HSE06 run on cubic BAs [F-43m], -1% uniaxial strain along [001] finished: calculated minimum vertical band gap = 3.999 eV [experiment: unstrained BAs (F-43m): smallest direct gap = 4.12 eV (298 K, ellipsometry)]
PET-OMAD-S (machine-learned potential) run on HfZrTiN₂ [R3m] finished: min. optical phonon freq. at Γ (imag. as negative) = 110.0 cm^-1